Calculated properties

At the r²SCAN+rVV10 level, one H2O molecule in a-SiOₓ (x = 1.75, Si$_{40}$O$_{70}$ model) (saddle-point configuration at one amorphous cell's Si8O7 ring bottleneck, nearest atom 2.43 Å from the center in the gas-free matrix, minimum penetrant–matrix distance H–O 1.85 Å) (remark: the glass is a bond-switching model) shows a total Bader charge of the molecule of -0.01 e, a greatest distance between bonded atoms of the molecule of 0.968 Å, a Δr$_{max}$ of the host atoms of 0.28 Å and a glass deformation energy E$_{def}$ of 0.18 eV.
At the LAK on r²SCAN geometries level, an O atom (bonded to 1 In and 2 Ga; 2.17 Å from the defect) at an O vacancy (charge +2; the missing O was bonded to 4 Ga; nearest metals Ga at 2.2 Å, Ga at 2.2 Å, Ga at 2.5 Å, Ga at 2.7 Å and Ga at 3.5 Å) in In-Ga-O in the amorphous phase (In:Ga at. ratio 1:5) (remark: such values missed their lab check; a learned potential made the glass) shows a ¹⁷O NMR quadrupolar coupling parameter C_Q of 6.12 MHz.
At the LAK on r²SCAN geometries level, an O atom (bonded to 1 In and 3 Zn; 3.75 Å from the defect) at an O vacancy holding two H (charge +2; as one H on metal and a hydroxyl; the missing O was bonded to 1 In and 3 Zn; nearest metals Zn at 2.0 Å, Zn at 2.3 Å, Zn at 2.4 Å, In at 2.4 Å and Zn at 3.2 Å) in In-Zn-O in the amorphous phase (In:Zn at. ratio 1:3) (remark: such values missed their lab check; a learned potential made the glass) shows a ¹⁷O NMR quadrupolar coupling parameter C_Q of 1.89 MHz.
According to RPBE//r²SCAN+rVV10, the etch step (*O)2Si(OH)2 + H2O(g) → (*O)Si(OH)3 + *OH (H2O breaking the Si-O back bond, with a neighbouring group of the surface as the proton's relay) on OH-covered amorphous SiO$_{2}$ (4.1 nm⁻²) (site with one Si atom initially bonded to four O atoms (1.60, 1.63, 1.64, 1.64 Å), 1.45 nm² surface cell) (remark: not checked against measurements; one patch of a glass that a learned potential made; one site of one small amorphous model; the surface is metastable, as it has a lower form) has an adsorption energy of the unreacted molecule (negative = exothermic) of -0.35 eV, a reaction energy referenced to the separated reactants of 0.27 eV and a ΔE$_{rxn}$ (separated reactants → product, most favourable site found) of -0.40 eV.
According to r²SCAN ΔSCF on HSE06 geometries, an O atom (bonded to 2 Ga at 1.88 to 2.13 Å, 1 Al at 1.94 Å and 1 In at 2.42 Å; 2.8 Å from the defect's centre; 0.2 Å into the amorphous InGa3Zn2O8 from the interface) at an O vacancy with added Cl (charge +1; 0.8 Å into the amorphous InGa3Zn2O8 from the interface) in a stack of a-Al$_{2}$O$_{3}$/a-InGa$_{3}$Zn$_{2}$O$_{8}$ stack (remark: atoms' shifts narrowly missed their lab check; one small model of the interface) has an O 1s core-level shift relative to the same atom in the defect-free structure of 0.54 eV.
At the r2SCAN level, a single O atom inserted into amorphous Ta$_{36}$Si$_{14}$N$_{50}$ (in one cell, at the highest saddle of the easiest endless path, with nearby atoms Si 1.67, Ta 2.02, Ta 2.08 Å away, without zero-point energy) (remark: not checked against measurements; one hop may have a higher saddle; the chain of hops may not join up in DFT; for H in metallic glasses such barriers are mostly above the measured ones; a learned potential made the glass) shows a per-atom activation energy of the permeation coefficient with spin-triplet O$_{2}$ gas as the reference of -1.87 eV and an E$_{a}$,diff of 2.15 eV.
According to r²SCAN ΔSCF on r²SCAN+rVV10 geometries, an N atom (bonded to 2 C and Si, and to Rh of the surface; one of 2 alike) of intact adsorbed SiH(NMe2)3 on adsorbate-free Rh (111) facet (1.01 nm⁻² coverage) (remark: its lab check passed, but had no case like this; partly dissociated, with a bond stretched by over 18%; at best metastable, as a reacted form is lower) has a N 1s core-level binding energy (CLBE, Fermi-level reference, aligned to one measured peak) of 398.18 eV.
At the PBEsol level, titanium on hafnium's site in a stack of monoclinic HfO$_{2}$(010) sandwiched between TiN(001) electrodes with 3.7 more oxygen atoms per nm² (in monoclinic HfO$_{2}$, 3.2 Å from the outermost electrode layer at interface 1, site with 6 O nearest neighbours, areal density 9.4×10¹³ cm⁻²) (remark: one site in one model; not checked against measurements) shows a formation energy at the electrode's Fermi level (against hcp Ti and hcp Hf) of 1.20 eV.
At the r²SCAN+rVV10 level, germanium-doped monoclinic Hf$_{0.5}$Zr$_{0.5}$O$_{2}$, S.G. P21/c, 6.25% cation-site doping, 1.56% of O sites vacant and uncompensated (fully relaxed, single Hf$_{15}$Zr$_{15}$Ge$_{2}$O$_{63}$ SQS) shows a Ge effective coordination number of 4.3, a mean bond length at Ge sites of 1.948 Å, a Hf effective coordination number of 6.6, a mean bond length at Hf sites of 2.124 Å, a Zr effective coordination number of 6.5 and a mean bond length at Zr sites of 2.129 Å.
At the r²SCAN+rVV10 on rev-vdW-DF2 geometries level, an ordered monolayer of the phosphonic acid C4H11O3P (R-PO(OH)2 → RPO3* + H2, R = butyl) on Cu(111) (clean surface) (remark: this kind of calculation missed its lab check; at one density or more, includes a rearrangement of the surface; at one density or more, without spin, though the layer may be magnetic) shows a SAM packing density with the lowest energy per adsorbate (3.64 vs 4.55 vs 5.21) of 4.55 molecules/nm².
According to ωB97X-D3(BJ), gaseous Te(SiMe3)F⁻ (doublet, rearranged, anion of: fluoro(trimethylsilyl)tellurium) has a stockholder (Hirshfeld) charge on Te of -0.33 e, a stockholder (Hirshfeld) charge on F of -0.29 e, a Hirshfeld atomic spin population of tellurium of 0.92 and a Hirshfeld atomic spin population of fluorine of 0.02.
According to ωB97M-V//ωB97X-D3(BJ), gaseous MgFCl (name: chlorofluoromagnesium) (remark: not checked against measurements) has an adiabatic ionization potential of 11.51 eV, an electron affinity (vertical) of 0.36 eV, an adiabatic electron affinity (AEA) of 0.79 eV and a negative-ion vertical detachment energy of 1.47 eV.
According to r²SCAN+rVV10 on r²SCAN geometries, an Co atom dissolved interstitially in amorphous SiOCN with 11% H content (Fermi energy at midgap) (remark: not checked against measurements; the glass is a bond-switching model) has an equilibrium charge state of 0.00 e.
According to HSE06 ΔSCF, a Hf atom (bonded to 6 O at 1.98 to 2.22 Å; 2.3 Å from the defect's centre; 3.7 Å into the amorphous HfO2 from the interface) at an O vacancy (charge +2; 4.1 Å into the amorphous HfO2 from the interface) in a stack of a-HfO$_{2}$/a-Al$_{2}$O$_{3}$ stack (remark: atoms' shifts narrowly missed their lab check; one small model of the interface; the frozen core made Hf's shifts 21% too large in test molecules) has a Hf 4f core-electron binding energy shift (ΔCEBE), zeroed at the interior average of the amorphous HfO$_{2}$ film without the defect of 0.58 eV.
According to r²SCAN ΔSCF on r²SCAN+rVV10 geometries, an O atom (bonded to C, and to 2 Mo of the surface) of intact adsorbed MeCHO on bare Mo(110) (coverage 0.89 per nm²) (remark: not checked against measurements) has a core-level O 1s binding-energy shift (relative to O bonded to C in gaseous MeCHO, after adding the adsorbate-free surface's work function) of -2.62 eV, an initial-state part of the O 1s shift (relative to O bonded to C in gaseous MeCHO, after adding the adsorbate-free surface's work function) of 1.54 eV and a final-state (screening) part of the O 1s shift (relative to O bonded to C in gaseous MeCHO, after adding the adsorbate-free surface's work function) of -4.16 eV.
At the G₀W₀@r²SCAN + r²SCAN relaxation energies level, Na on Li's site in ferroelectric LiTaO3 in R3c (remark: the carriers may be the host's own; a charge may not be stable; the host's gap is unsure; the carriers probably lie mostly on the host's atoms; not converged with the cell's size; not checked against measurements) shows a (4+/3+) CTL above the VBM of 0.76 eV.
At the r2SCAN level, Zr solute atom at a CSL interface of Cu(111) and Ru(0001) (0.72 nm² of interface per solute atom, supercell with 13:12 surface cells, rotation angle 16.1°, in-plane strains in Ru of -2.7% and -2.7%) (remark: not checked against measurements; an idealized interface, with no sites tried inside the Ru) shows a min E$_{seg}$ vs. substitutional solute in bulk Cu (E$_{seg}$ < 0: segregation favored) of -1.18 eV.
At the harmonic transition-state theory on r²SCAN+rVV10//rev-vdW-DF2 level, the reaction SiHCH3* → CH3* + SiH* on Si/Ti-terminated C54-TiSi2(131) (axes a < b < c) (remark: the same calculation in rev-vdW-DF2 missed its lab check on barriers) shows a 200 °C forward rate constant, log10(k/s⁻¹) of 4.3, a 300 °C forward rate constant, log10(k/s⁻¹) of 5.8, a 400 °C forward rate constant, log10(k/s⁻¹) of 6.8 and a log10 k$_{b}$ (s⁻¹ per site, unit coverages) at 300 °C of 8.5.
At the ωB97M-V//ωB97X-D3(BJ) level, the gas-phase dissociative ionization e⁻ + ScMe2(OH) → ScMe2 + OH⁺ + 2 e⁻ (remark: not checked against measurements) shows an E$_{th}$ (thermochemical, 0 K) of 18.50 eV.
According to r²SCAN with HSE06 band edges + a polaron self-interaction correction, silicon incorporated on the titanium sublattice ($\mathrm{Si_{Ti}}$) in tetragonal barium titanate (remark: the perfect host is probably unstable at 0 K; a charge may not be stable) has a ZPL of the conduction-band-to-defect transition (initial charge state +1) of 2.45 eV, an E$_{rel}$ (e⁻ capture at q = +1) of 1.35 eV, a mean phonon energy ħω for electron capture at q = +1 of 52 meV, a lower bound on the Huang–Rhys factor S for electron capture in charge state +1 of 25.8, a classical nonradiative multiphonon (NMP) barrier for electron capture in charge state +1 of 0.22 eV and a photoluminescence linewidth at room temperature for recombination of a conduction-band electron with the defect in charge state +1 of 0.71 eV.
According to RPBE on rescaled PBEsol geometries, the (2 1 $\bar{1}$) face of molybdenum disilicide (C11b structure, unreconstructed, vicinal to (110), second lowest-energy edge termination in PBEsol at midway chemical potentials, whose least coordinated atom is Si with 5 neighbours, with 1 more Si atom per period than the crystal and its terraces would have) (remark: not checked against measurements) has a surface energy γ (chemical potentials midway between the pure elements' limits) of 2.31 J/m2.
At the r²SCAN on HSE06 geometries level, lanthanum incorporated on the hafnium sublattice ($\mathrm{La_{Hf}}$) in baddeleyite-type hafnium oxide (charge +1, spin 1, about C1 symmetry, nucleus: La with 7 O at 2.31 to 2.42 Å, part of the defect, 2.34 Å from the atom with the most spin) (remark: a lower, rearranged state exists) shows a local spin population from Voronoi analysis of 0.041 electrons.
At the r2SCAN level, an unsupported (110) film with a thickness of 2.96 nm, made of IrAl in Pm$\bar{3}$m (number of atomic layers: 14, T: 300 K, transport axis: [1$\bar{1}$0]) (remark: not checked against measurements) shows a ballistic conductance normalised to width of 9.89 G₀/nm, a specific ballistic conductance G$_{b}$/A of 0.259 ×10¹⁵ S/m², a ballistic conductance per area normalized to the bulk value of 0.844 and a σ/σ$_{bulk}$ (same constant τ) of 0.672.
At the HSE06 (partly with r²SCAN force constants) + T-matrix and Boltzmann transport level, a substitutional zirconium dopant ($\mathrm{Zr_{Si}}$) in silicon (1×10²⁰ cm⁻³ neutral defects, Zr displaced from the lattice site after relaxation) (remark: the same calculation in r2SCAN missed its lab check; from a small supercell, whose images affect the defect strongly) shows a drop in κ$_{lat}$ at room temperature of 63 % and a thermal resistivity increment ΔW (300 K) of 9.8 m K/kW.